diamond cubic Si in Fd-3m, Au on Si's site, charge +1 by DFT (r2SCAN) (remark: rough, as its electronic state depends on the k-points) => minimum gold–silicon separation r_min 2.37 Å, interatomic distance r between Au and its 2nd–4th closest Si atoms 2.44 Å